Nb2Ru3Al (P4/mmm) was studied in r2SCAN meta-GGA, where its closest Ru–Al contact distance equals 2.65 Å and its closest Nb–Ru contact distance equals 2.68 Å.
Fr5NaBr6 (C2/m) was studied in r²SCAN+rVV10, where its closest Na–Br contact distance equals 3.13 Å and its closest Fr–Br contact distance equals 3.59 Å.
Within r²SCAN+rVV10, Cs2NpBr4Cl2 (C2/m) is found to have a closest Np–Cl contact distance of 2.59 Å, a closest Np–Br contact distance of 2.76 Å and a closest Cs–Cl contact distance of 3.72 Å.
CeFeF6 (Fm-3m) was studied in r²SCAN+U, where its closest Fe–F contact distance equals 1.94 Å and its closest Ce–F contact distance equals 2.31 Å.
Within r2SCAN meta-GGA, BaRh2Al9 (P6/mmm) is found to have a closest Rh–Al contact distance of 2.33 Å and a closest Ba–Al contact distance of 3.61 Å.
Within r2SCAN meta-GGA, Zr4CoCu3 (Pmm2) is found to have a distance between nearest copper atoms of 2.57 Å, a closest Co–Cu contact distance of 2.63 Å, a closest Zr–Co contact distance of 2.70 Å and a closest Zr–Cu contact distance of 2.71 Å.
C4H12N2O13Si6 (C2/c) was studied in r²SCAN+rVV10, where its closest N–H contact distance equals 1.04 Å, its closest H–C contact distance equals 1.09 Å, its closest H–O contact distance equals 1.50 Å and its closest Si–O contact distance equals 1.58 Å.
Within r²SCAN+rVV10, C11H22N2S4 (P21) is found to have a closest C–H contact distance of 1.09 Å, a closest C–N contact distance of 1.34 Å and a closest C–S contact distance of 1.67 Å.
Sr8AuBi5 (I-4) was studied in r²SCAN+rVV10, where its closest Sr–Bi contact distance equals 3.33 Å and its closest Sr–Au contact distance equals 3.38 Å.
Os3Al2Si3 (P-1) was studied in r2SCAN meta-GGA, where its closest Os–Si contact distance equals 2.34 Å and its closest Os–Al contact distance equals 2.49 Å.
Within r2SCAN meta-GGA, Ag3Sb (Pmm2) is found to have a distance between nearest silver atoms of 2.89 Å and a closest Ag–Sb contact distance of 2.95 Å.
Within r2SCAN meta-GGA, Pd8Pt3Au (P-1) is found to have a distance between nearest platinum atoms of 2.74 Å, a distance between nearest palladium atoms of 2.75 Å and a closest Pd–Au contact distance of 2.78 Å.
HgCr2O7 (P32) was studied in r²SCAN+rVV10, where its closest Cr–O contact distance equals 1.58 Å and its closest Hg–O contact distance equals 2.03 Å.
Within r²SCAN+rVV10, La5P4O (I4) is found to have a closest La–O contact distance of 2.32 Å and a closest La–P contact distance of 2.94 Å.
Within r2SCAN meta-GGA, RhPtZnAl (P4mm) is found to have a closest Rh–Al contact distance of 2.56 Å, a closest Rh–Zn contact distance of 2.61 Å and a closest Pt–Al contact distance of 2.62 Å.
Within r2SCAN meta-GGA, ScTa4B6 (Cmmm) is found to have a distance between nearest boron atoms of 1.83 Å, a closest Ta–B contact distance of 2.38 Å and a closest Sc–B contact distance of 2.46 Å.
Within r2SCAN meta-GGA, Pt3B (P222_1) is found to have a closest Pt–B contact distance of 2.11 Å.
Within r2SCAN meta-GGA, LaCuZn2 (Cmcm) is found to have a closest Cu–Zn contact distance of 2.59 Å and a closest La–Cu contact distance of 2.83 Å.
Within r2SCAN meta-GGA, VMn4Ni15 (P4/mmm) is found to have a distance between nearest nickel atoms of 2.46 Å, a closest V–Ni contact distance of 2.46 Å and a closest Mn–Ni contact distance of 2.49 Å.
C12H9BrClN3O4 (P-1) was studied in r²SCAN+rVV10, where its closest H–N contact distance equals 1.02 Å, its closest C–H contact distance equals 1.08 Å, its closest O–N contact distance equals 1.23 Å, its closest C–O contact distance equals 1.25 Å, its closest C–N contact distance equals 1.32 Å and its distance between nearest carbon atoms equals 1.37 Å.
Mg3Ir3CuGa2 (P-62m) was studied in r2SCAN meta-GGA, where its closest Mg–Cu contact distance equals 2.49 Å, its closest Mg–Ga contact distance equals 2.61 Å and its closest Ir–Ga contact distance equals 2.68 Å.
Within r²SCAN+rVV10, AgSe3I (Pmna) is found to have a distance between nearest selenium atoms of 2.36 Å, a closest Ag–Se contact distance of 2.66 Å and a closest Ag–I contact distance of 2.83 Å.
ScSnO2 (R-3m) was studied in r2SCAN meta-GGA, where its closest Sc–O contact distance equals 2.13 Å and its closest Sn–O contact distance equals 2.30 Å.
Within r²SCAN+U+rVV10, NH4CoPO4·H2O (Pnma) is found to have a closest H–O contact distance of 0.98 Å, a closest N–H contact distance of 1.03 Å, a closest P–O contact distance of 1.52 Å and a closest Co–O contact distance of 2.05 Å.